KTaO3 (Pm-3m) was studied in DFT (r2SCAN), where its hole effective mass in the heaviest direction equals 2.02 mₑ, its vertical energy spacing from the valence band edge to the next band below equals 0.00 eV, its closest approach in energy of the top valence band to the next lower band around the VBM equals 0.00 eV and its energy separation between the VBM and the opposite-spin valence band edge equals 0.00 eV.
monoclinic Cd5Hg3As4Br4 (P2/m) was studied in r2SCAN+rVV10, where its hole effective mass in the heaviest direction equals 1.77 mₑ and its vertical energy spacing from the valence band edge to the next band below equals 0.34 eV.
trigonal Nb2NaRbSe4 (P-3m1) was studied in r2SCAN+rVV10, where its hole effective mass in the heaviest direction equals 0.79 mₑ, its vertical energy spacing from the valence band edge to the next band below equals 0.82 eV, its closest approach in energy of the top valence band to the next lower band around the VBM equals 0.53 eV and its energy separation between the VBM and the opposite-spin valence band edge equals 0.00 eV.
Within DFT (r2SCAN), tetragonal HgNa2GeS4 (I-42m) (remark: or more) is found to have a hole effective mass in the heaviest direction of 50 mₑ.
Within r2SCAN+rVV10, rhombohedral Hf4GeSe9 (R-3m) is found to have a hole effective mass in the heaviest direction of 1.46 mₑ, a vertical energy spacing from the valence band edge to the next band below of 0.40 eV, a closest approach in energy of the top valence band to the next lower band around the VBM of 0.29 eV and an energy separation between the VBM and the opposite-spin valence band edge of 0.00 eV.
Within r2SCAN+rVV10, tetragonal Ga2LiSbTe2 (I-4m2) is found to have a hole effective mass in the heaviest direction of 0.76 mₑ, a vertical energy spacing from the valence band edge to the next band below of 0.00 eV, a closest approach in energy of the top valence band to the next lower band around the VBM of 0.00 eV and an energy separation between the VBM and the opposite-spin valence band edge of 0.00 eV.
Within DFT (r2SCAN), Ca2OCl2 (Ibam) (remark: or more) is found to have a hole effective mass in the heaviest direction of 50 mₑ.
Within DFT (r2SCAN), orthorhombic GaZn2GeI3 (Pmm2) (remark: or more) is found to have a hole effective mass in the heaviest direction of 50 mₑ.